At the ωB97M-V/C-PCM//B3LYP-D4 level, the aqueous cleavage of the Sn-O bond of Sn(CH3)(OH)2-OSn(OH)2CH3 (a cluster model of a tin-oxo resist) by Cl⁻ (3 additional explicit water molecules, 1 M etchant, pathway in which the metal first binds the incoming group) (remark: this method missed its lab check; in ωB97M-V/SMD it lies below a neighboring minimum, so is no barrier from that side; includes the metal's uptake of water; the metal may hold too few waters; forms with a further bridge, which can be much lower, were left out) shows a ΔG‡(TS1) vs. separated reactants (Sn–Cl formation, 25 °C) of -8.1 kJ/mol.
According to HSE06 at r2SCAN's lattice, the N–O complex (N_Si–O_i) in diamond cubic Si (Fd-3m, #227) (charge +1, Cs symmetry, local vibrational mode: the 2nd highest of 3) has a harmonic vibrational frequency (64-site supercell, single k-point) of 651 cm⁻¹.
According to RPBE//rev-vdW-DF2, the reaction CH3OH* → CH3* + OH* on W(110) (remark: a structure isn't fully relaxed) has a transition-state energy relative to the adsorbed reactant of 1.14 eV and an apparent activation energy relative to the gas-phase reactant of 0.81 eV.
At the r2SCAN level, interfacial Co at coincident Cu(001)/TiN(001) (most compressed Cu site, solute density 1/0.83 nm⁻², coincidence cell 13:9, twist 33.7°, ε(TiN) = 1.5%, 1.5%) (remark: not checked against measurements; an idealized interface, with no sites tried inside the TiN) shows a segregation energy relative to a substitutional site in bulk Cu (negative = favorable segregation) of 0.05 eV.
At the ωB97X-D3(BJ) level, gaseous AlH2(OSiH3)⁺ (doublet, cation of: dihydrido(siloxo)aluminium) shows a distance from the Al centre to the nearest ligand H atom of 1.547 Å, a longest centre–ligand distance r_max(Al–H) of 1.720 Å, an internuclear separation R(Al–O) of 1.666 Å, a θ(H–Al–H) of 136 deg, a H-Al-O bond angle (min.) of 75 deg and a largest H–Al–O bond angle of 149 deg.
At the r2SCAN+rVV10 level, monoclinic (P21/c) ZrO2 with Ni on 3.12% of the cation sites and compensating vacancies on 1.56% of the O sites (stress-free, one quasi-random Zr31NiO63 cell) (remark: not checked against measurements) shows a calculated band gap Eg (counting any defect levels) of 2.6 eV.
At the RPBE//r2SCAN+rVV10 level, the reaction Al (second layer) + Si (top layer) → Al (top layer) + Si (second layer) (direct exchange between the top two layers; the two bonded atoms swap places directly, with no adatom or vacancy to help) on unpassivated, adsorbate-free Si(001) surface, 2×1 (in-plane supercell area 2.36 nm²) (remark: not checked against measurements) shows an Ea of 1.24 eV and a reverse barrier from an intermediate of 1.61 eV.
According to r2SCAN+rVV10, the reaction C2H3O2* + H2O → AcOH + OH* at a full inhibitor layer of acetic acid (bound by AcOH + OH* → C2H3O2* + H2O; 3.4 per nm²) on native oxide of tungsten, modeled as amorphous WO3 with 4.1 OH per nm² (in-plane cell area 1.46 nm²) (remark: this method missed its lab check on layers' densities and losses; a higher saddle may lie on the way; one patch of a glass that a learned potential made; other bonds change too) has a reaction barrier from the adsorbed state of 1.78 eV.